First-principles data

| Crystal | Symmetry | System | Method | Remark | Result |
|---|---|---|---|---|---|
| AcIrSe3 | Pnma | - | DFT-HSE06 | - | computed least direct gap 1.19 eV; computed band gap with spin-orbit coupling 1.12 eV |
| Hg5Cd11P32 | P1 | - | r2SCAN+rVV10 | - | computed band gap 1.55 eV |
| Ba7Nb6O21 | R-3m | (0001)-oriented surface | DFT-r2SCAN | on (0001), next to Nb and O | energy of H2's fragments side by side in r2SCAN 1.78 eV |
| WC-type chromium monocarbide | P-6m2 | - | DFT-r2SCAN | - | energy of formation 0.09 eV per atom |
| Na3Dy4CuPd24O32 | R3 | - | DFT-r2SCAN | 4f moments left out | net moment 0.00 μB per atom |
| Hf3GeSi5 | Cmcm | (021) surface | DFT-r2SCAN | - | work function 4.82 eV |
| Zn15RhTe16 | I-43m | - | r2SCAN+rVV10 | - | largest atomic moment 1.44 μB; magnetisation 0.00 T; lead of parallel spins over the best other order -20 meV per magnetic atom |
| Bi16CuZr15O56 | P1 | - | DFT-r2SCAN | - | volume 14.7 Å³ per atom |